Compound; Symmetry; Theory; Energy of formation [eV per atom]
Nb3B3C; Cmcm, #63; r²SCAN; -0.8
Ra4AuHg2Tl; R-3m; PBEsol; -0.5